amorphous InGaZnO4 (cooled at 270 K/ps), O atom (bonded to 1 In and 3 Zn; 3.08 Å from the defect) at interstitial H (charge -1; as H on metal; nearest metals Ga at 1.6 Å, Zn at 3.0 Å, In at 3.0 Å, Zn at 3.1 Å and Ga at 3.2 Å) / HSE06 on r2SCAN geometries (remark: such values missed their lab check; a learned potential made the glass; usually not the lowest form at this charge; includes a lasting rearrangement of the glass) / ¹⁷O quadrupolar coupling constant C_Q 2.04 MHz
one added water molecule (whole or as two hydroxyls) in amorphous In-Zn oxide (In:Zn = 1:1) / DD-PBE0 (remark: a learned potential made the glass; not checked against measurements, and a related check on crystals missed) / standard deviation over sites beside voids of the energy as two hydroxyls less that as the whole molecule 0.46 eV
amorphous In-Ga-Zn oxide (In:Ga:Zn = 3:1:2), In atom (bonded to 6 O at 2.14 to 2.24 Å), defect-free, quenched sample 2 / r2SCAN with semicore states (remark: such values missed their lab check, which had only other elements; a learned potential made the glass) / indium-115 quadrupolar coupling C_Q 160 MHz
baddeleyite-type HfO<sub>2</sub>, lead-for-hafnium substitution (PbHf) / DD-RSH-CAM (remark: spin-orbit coupling matters here, and is left out) / (2-/0) charge transition level above the VBM 3.94 eV / (2-/0) charge transition level below the CBM 2.85 eV
ZrCl4 adsorbed on 4H-SiC(0001), with one H on each top Si atom, coverage 1.02 per nm², intact / r2SCAN+rVV10 / Bader charge on the adsorbate (net, positive for electron loss) -0.01 e / vacuum energy level shift on adsorption 0.05 eV
neutral Ag atom interacting with a neutral Os atom in vacuum, unrestricted formalism, lowest electronic state obtained / scalar-relativistic PBE0 (remark: unlike r2SCAN's) / twice the total spin projection (2S_z) at 0.45 Å 1
TeOF + O⁺ dissociation channel of the isolated, rearranged TeO<sub>2</sub>F⁺ ion / ωB97M-V//ωB97X-D3(BJ) (remark: not checked against measurements) / E<sub>diss</sub> at 0 K 6.34 eV
interstitial N at the coincidence interface of B20 CoSi(001) with O-terminated α-quartz SiO2(0001), lowest-energy interstitial position, area per solute 1.54 nm², commensurate at 8:7 surface cells, twist angle of 0°, in-plane strains of 2.9% and 1.8% in SiO<sub>2</sub> / r2SCAN (remark: not checked against measurements; an idealized interface, with no sites tried inside the SiO2; the partner has distorted; the host has moments that may be an artifact; the interface was relaxed in a higher electronic state) / solute segregation energy from a bulk interstitial position in CoSi (negative for binding) -3.45 eV
CaF2 (Fm-3m), interstitial B / G0W0@r2SCAN + r2SCAN relaxation energies (remark: a lower state may be missing; an unsure finite-size correction; the host's gap may be too narrow; not converged with the cell's size; not checked against measurements) / (+/3+) charge transition level above the VBM 6.85 eV
Ru(0001) with adsorbed CH<sub>3</sub>CNHCH<sub>2</sub> / rev-vdW-DF2 (remark: this method missed its lab check) / formation energy taking CH<sub>4</sub>(g), NH<sub>3</sub>(g) and H<sub>2</sub>(g) as reference states 2.12 eV
acid dissociation [VOF<sub>2</sub>(H<sub>2</sub>O)<sub>3</sub>]⁺ ⇌ [VOF<sub>2</sub>(OH)(H<sub>2</sub>O)<sub>2</sub>] + H⁺ in water / ωB97M-V/SMD//B3LYP-D4 with 12 explicit outer waters (remark: this method missed its lab check; the method's mean absolute error on like measurements is 1.6 log units; a species may have a lower form) / negative base-10 logarithm of the acid dissociation constant at 25 °C -0.6 / standard Gibbs free energy of reaction at 25 °C -3.3 kJ mol⁻¹
amorphous SiO<sub>2</sub> with a surface OH concentration of 4.1 per nm², reaction O-H* + (O)2SiCl2* → (O)3SiCl* + HCl (later ligand exchange; following O-H* + SiCl4 → O-SiCl3* + HCl and then O-H* + O-SiCl3* → (O)2SiCl2* + HCl; the grafted Si is bonded to two O of the surface), surface supercell of 1.45 nm² / HSE06-D3(BJ)//r2SCAN+rVV10 (remark: not checked against measurements; may be largely strain; one patch of a glass that a learned potential made) / energy of reaction to the separated products 1.15 eV / energy change of reaction up to the adsorbed products 0.84 eV / product desorption energy 0.30 eV
glassy In<sub>2</sub>O<sub>3</sub>, In atom (bonded to 5 O at 2.08 to 2.29 Å), pristine, quenched model 1 / r2SCAN with semicore states (remark: such values missed their lab check, which had only other elements; a learned potential made the glass; the sign means little, as η is near 1) / indium-115 quadrupolar coupling C_Q 121 MHz
cubic GaAs (F-43m), shear plane (001), shear direction [100], remaining stresses zero / PBEsol (remark: not checked against measurements) / engineering shear strain at peak shear stress 26.4 %
α-Al<sub>2</sub>O<sub>3</sub>, vacancy-carbon pair (VAl–CAl), charge 0, spin 1, about C1 symmetry, nucleus: O with 3 Al at 1.87 to 1.99 Å, with the most spin / DD-PBE0 on HSE06 geometries (remark: the ground state is unsure) / isotropic hyperfine interaction with the oxygen-17 nucleus -29.7 MHz / anisotropic part b of the ¹⁷O hyperfine interaction (A∥ = a<sub>iso</sub> + 2b) -64.0 MHz / ¹⁷O quadrupolar coupling constant C<sub>Q</sub> -13.6 MHz / local spin population from Voronoi analysis 0.829 electrons
bare NiSi (010) substrate (Pnma axes, b < a, c), Ru atom (in C10H10Ru; bonded to H and 9 C, and to Si of the surface) of reacted RuCp2 (rearranged), coverage = 0.89/nm2 / r2SCAN ΔSCF on r2SCAN+rVV10 geometries (remark: not checked against measurements; the thin slab distorts; the surface is metastable, as it has a lower form; other products may be lower; less sure for a transition metal in a compound) / core-level Ru 3d5/2 binding-energy shift (relative to Ru bonded to 10 C in gaseous RuCp2, after adding the adsorbate-free surface's work function) 0.02 eV / initial-state part of the Ru 3d5/2 shift (relative to Ru bonded to 10 C in gaseous RuCp2, after adding the adsorbate-free surface's work function) 2.81 eV / final-state (screening) part of the Ru 3d5/2 shift (relative to Ru bonded to 10 C in gaseous RuCp2, after adding the adsorbate-free surface's work function) -2.79 eV
bare TiN(100), tetrakis(dimethylamido)hafnium adsorbed on a full inhibitor layer of 3-hexyne (bound by hexyne → C6H9* + ½ H2; 2.8 per nm²), less one molecule per cell,, 1.78 nm² cell, gas at 10 Pa / transition-state theory on rev-vdW-DF2//r2SCAN+rVV10 (remark: not checked against measurements; its electronic state is in doubt; with estimated vibrations) / log10 of the equilibrium fractional coverage by the intact molecule at 250 °C, ignoring reactions -7.7
amorphous 2:3:1 indium-gallium-zinc oxide, In atom (neighbours O at 2.01, 2.08 and 2.10 Å; nearest metal In at 3.16 Å; 1.67 Å from the defect) with the most spin in its sphere at an O vacancy (charge +1; the missing O was bonded to 3 In; nearest metals In at 1.7 Å, In at 2.2 Å, In at 2.3 Å, Ga at 3.1 Å and Zn at 3.4 Å) / r2SCAN (remark: not checked against measurements; a learned potential made the glass; this method's Ga and In couplings were 30 to 70% too small in two measured radicals; the isotropic part lacks core polarization; this form is never the stable one in HSE06) / A<sub>iso</sub>(¹¹⁵In) 2831 MHz / principal value of A(¹¹⁵In) with the smallest magnitude 2747 MHz / principal value of A(¹¹⁵In) with the second-largest magnitude 2753 MHz / largest-magnitude eigenvalue of the In-115 hyperfine matrix 2994 MHz
gas-phase dissociative electron attachment e⁻ + TaO(OMe) → Ta(OMe) + O⁻ / B2GP-PLYP-D3(BJ)//ωB97X-D3(BJ) (remark: not checked against measurements; spin-contaminated) / thermochemical reaction threshold ΔE(0 K) 6.94 eV
Nb-doped 180° (100) domain wall (Nb on the Hf site) in the polar orthorhombic Pca2_1 phase of HfO<sub>2</sub>, defect at (0, 0, 0) of the nonpolar prototype cell, charge state +1, one per 51 Å² of a wall that preserves the tetragonal pattern and polar-layer registry and moves with each O staying in its cation tetrahedron / r2SCAN+rVV10 (remark: not checked against measurements; depends on the cell's width) / energy barrier for moving the defect-free domain wall over the same wall area 0.308 eV
InGaZnO4 (R3m) with H on 6.25% of the O sites (3.1×10²¹ cm⁻³), crystal with Ga and Zn in separate layers, periodic array of neutral dopants, site beside 1 Ga and 3 Zn, at the undoped r2SCAN lattice, no spin-orbit coupling / r2SCAN (remark: not checked against measurements) / computed average position of the impurity-derived gap band with respect to the valence band top 0.06 eV / computed onset of the in-gap impurity band (VBM set to zero) -0.03 eV / computed top of the impurity band in the band gap, measured from the valence band maximum 0.16 eV / electron occupancy of the impurity band in the bandgap 100 % / in-gap IB weight on H 6 % / total projected weight of the in-gap impurity states on H's neighbors 20 %
La–Ti co-doped polar o-phase ZrO<sub>2</sub> (Pca2_1) with La on 6.25% and Ti on 3.12% of cation sites, compensated by vacancies on 1.56% of O sites, 0 GPa, one Zr<sub>29</sub>La<sub>2</sub>TiO<sub>63</sub> quasirandom supercell, lowest of the unconstrained ferroelectric switching paths found, 32 formula units / PBEsol (remark: not checked against measurements) / polarisation switching barrier 12.5 meV per formula unit
uncovered (110) face of molybdenum, surface Mo atom (bonded to H and 10 Mo, and to B of the adsorbate; 0.1 Å above the adsorbate-free surface's top heavy atom; one of 3 alike) beside reacted B2H6 (split into B2H5 (on Mo) and H (on Mo)), coverage = 0.89/nm2 / r2SCAN+rVV10 (remark: other products may be lower) / r(Mo-H) 2.02 Å / smallest bonded Mo–Mo distance 2.67 Å / length of the longest molybdenum–molybdenum bond 3.21 Å / interatomic distance of the Mo-B bond (substrate to adsorbate) 2.44 Å
gaseous MeSO3H, name: methanesulfonic acid / B2GP-PLYP-D3(BJ)//ωB97X-D3(BJ) (remark: not checked against measurements) / AEA to a weakly bound anionic complex of fragments 0.14 eV / vertical electron detachment energy of the weakly bound anionic fragment complex 4.03 eV